Calculated properties

crystal; space group; system; method; remark; result
Ga3P2As; P3m1; under +4.5% shear between [11-20] and [0001]; HSE06@PBE; -; calculated direct gap Eg,dir 1.988 eV
Ge2SbGaTe5; P3m1; -; rev-vdW-DF2; -; enthalpy of formation -0.1 eV/atom
nickel monoxide; -; two-dimensional structure, biaxial in-plane strain ε = -2%; PW91; -; "DOS within ~0.2 eV of EF 0.699 states/eV per atom; near-EF spin polarization -36.62 %; max. atomic spin moment ms 0.834 Bohr magnetons"
Sn2CSi5; Cmm2; -3% [100] uniaxial strain; WC; -; tension-positive uniaxial stress -2.143 GPa
Ni4AgCuSn2; P4/mmm; -; SevenNet-l3i5 (machine-learned potential); doubtful: it relaxed to a cell whose proportions differ from the given one's by over 8%; lowest ω_opt(Γ) (< 0 if imaginary) 91.17 cm^-1
WSSe; -; two-dimensional structure; DFT-LDA; doubtful; ionization potential 6.0 eV
Sr2GeCrO6; P-3m1; -; SevenNet-l3i5 (machine-learned potential); without LO-TO splitting; highest phonon wavenumber at q = 0 (without LO–TO splitting) 619 cm^-1
monoclinic hafnium dioxide; P21/c; under uniaxial strain of +2.4% in the [010] direction, other dimensions fixed; DFT (r2SCAN); -; conduction-band effective mass 1.35 m_0